MgNi2Ga in Fm-3m, No. 225 / PBEsol / formation energy -0.33 eV per atom
Zn6MnO8 in Fm-3m, No. 225 / LDA (remark: doubtful: it includes the strain energy of another functional's geometry) / formation energy -1.68 eV per atom
Y4Hf3Ti3O18 in Cm, No. 8 / r2SCAN / formation energy -3.65 eV per atom
BaWAs3 in C2/m, No. 12 / PET-OMat-S (machine-learned potential) / formation energy -0.24 eV per atom
Co4SiGe in Pmn2_1, No. 31 / r2SCAN / formation energy -0.16 eV per atom
MnSnNi6 in P4/mmm, No. 123 / SOGGA (remark: doubtful: it includes the strain energy of another functional's geometry) / formation energy -0.16 eV per atom
Bi5GeS5 in C2/m, No. 12 / TM (remark: doubtful: it includes the strain energy of another functional's geometry) / formation energy -0.23 eV per atom
YPd6Sb in P4/mmm, No. 123 / LAK (remark: doubtful: it includes the strain energy of another functional's geometry) / formation energy -0.51 eV per atom
Co3Pt3Cu in Cm, No. 8 / HSE06 (remark: doubtful: it includes the strain energy of another functional's geometry) / formation energy -0.29 eV per atom
Nb3Te2 in I4/mmm, No. 139 / rev-vdW-DF2 / formation energy -0.34 eV per atom
AlPSiS in P3m1, No. 156 / LDA / formation energy -0.57 eV per atom
Nb3Pt5 in P4/mmm, No. 123 / r2SCAN / formation energy -0.66 eV per atom
TaIrGe in P-43m, No. 215 / r2SCAN / formation energy -0.38 eV per atom
TlSnBi in I4mm, No. 107 / PBEsol / formation energy 0.02 eV per atom
Ba2Ca2LiZn in Amm2, No. 38 / r2SCAN-L (remark: doubtful: it includes the strain energy of another functional's geometry) / formation energy -0.07 eV per atom
CaRuN3 in Cmcm, No. 63 / TM (remark: doubtful: it includes the strain energy of another functional's geometry) / formation energy -0.13 eV per atom